{"formula": "hexagonal La2O3", "sg": "P-3m1", "case": "(Ge(La)–Y(La)) defect complex, in the q = -3 charge state", "xc": "DFT (r2SCAN)", "atoms-in-molecules (AIM) charge of one oxygen atom 1.2 Å from the defect's center [e]": -1.36, "atoms-in-molecules (AIM) charge of one oxygen atom 2.3 Å from the defect's center [e]": -1.43, "atoms-in-molecules (AIM) charge of one lanthanum atom 2.9 Å from the defect's center [e]": 2.01, "atoms-in-molecules (AIM) charge of one lanthanum atom 3.1 Å from the defect's center [e]": 2.02, "atoms-in-molecules (AIM) charge of one oxygen atom 3.1 Å from the defect's center [e]": -1.39, "atoms-in-molecules (AIM) charge of one oxygen atom 3.2 Å from the defect's center [e]": -1.40}
{"formula": "amorphous HfO2 with 6.7 OH per nm²", "case": "surface O atom (bonded to 2 Hf, and to Si of the adsorbate; 1.3 Å below the adsorbate-free surface's top heavy atom) beside intact adsorbed SiMeCl3, coverage 0.84 per nm²", "xc": "r²SCAN on r²SCAN+rVV10 geometries", "remark": "one small patch, and a learned potential made the glass; at best metastable, as a reacted form is lower; a bond of the surface opens", "O Bader charge (ground state) [e]": -1.50, "O Bader charge (core-hole state, incl. hole charge) [e]": -0.89}
{"formula": "α-cristobalite SiO2(101) surface with 4.9 single silanol groups per nm²", "case": "O atom (in ClOV; bonded to V; accepting an H bond from O) of the adsorbed product of the step O-VOCl2* + H → O-VOCl* + HCl (earlier: VOCl3 binds at O-H and loses Cl as HCl), adsorbed at a surface density of 0.61 × 10¹⁴ per cm²", "xc": "r²SCAN on r²SCAN+rVV10 geometries", "remark": "the product may have lower forms", "O Bader charge (ground state) [e]": -0.85, "O Bader charge (core-hole state, incl. hole charge) [e]": -0.53, "Bader electrons gained by the adsorbate upon core-hole creation (overestimates the charge transfer)": 0.34}